DFT results

At the DD-PBE0 on HSE06 geometries level, Sn on Hf's site next to Sr on Hf's site in monoclinic HfO2 [P21/c] (charge -1, spin 1/2, about C1 symmetry, nucleus: Hf with 7 O at 2.04 to 2.21 Å, 2.17 Å from the atom with the most spin) (remark: this charge is never the stable one; the isotropic part lacks core polarization) shows an A_iso(¹⁷⁷Hf) of -9.37 MHz and an axial part (A∥ − A_iso)/2 of the ¹⁷⁷Hf hyperfine tensor of -0.48 MHz.